Simulation summary

Calculations on Co<sub>3</sub>CuO<sub>7</sub> (P-1) with r2SCAN meta-GGA yield a density of 6.05 g/cc, a formation energy with respect to competing phases of 55 meV atom⁻¹, a cohesive energy of 4.46 eV atom⁻¹ and a density of states at the Fermi level of 0.27 per eV per atom.